| formula | system | functional | remark | ΔE of reaction with adsorbates at infinite separation [eV] |
|---|---|---|---|---|
| elementary step cyclo[C(CHCH)CHCHCHCH]* + O* -> cyclo[C(CHCH)CCHCHCH]* + OH* on the Rh(211) surface | - | RPBE//rev-vdW-DF2 | not checked against measurements | 0.15 |
| CHCO(a) → CH(a) + CO(a) on the molybdenum (110) surface | - | RPBE//rev-vdW-DF2 | not checked against measurements | -0.28 |
| surface reaction CH3C(CH)NCHC_ads → CH3C(CH)N_ads + CHC_ads on CoSi2(111), Si termination | - | rev-vdW-DF2 | not checked against measurements | 0.23 |
| reaction Al(iPr-amd)I* → AlI* + iPr-amd* on Al/Co-terminated CoAl(110) | iPr-amd: N,N'-diisopropylacetamidinate | RPBE//rev-vdW-DF2 | this method puts whole depositions too far uphill; a bond is so stretched that an adsorbate may be little more than its pieces | 1.83 |